Calculated properties

Formula	Case	Functional	Remark	Si-29 contact hyperfine constant [MHz]	Silicon-29 dipolar hyperfine coupling constant (A∥ − A_iso)/2 [MHz]
c-Si	Al-Cr pair (Al_Si–Cr_i), charge 0, spin 5/2, about C3v symmetry, nucleus: Si with 4 Si at 2.32 to 2.41 Å and 1 Cr at 2.50 Å, 2.5 Å from the atom with the most spin, mean of 3 alike	r2SCAN on HSE06 geometries	the isotropic part lacks core polarization	7.98	0.80